## monoclinic Au2InGaO4 in No. 12, -2% axial strain in the [001] direction
r2SCAN results
longest distance from Ga to its first shell of neighbours: 2.044 Å
mean transverse strain: 0.552 %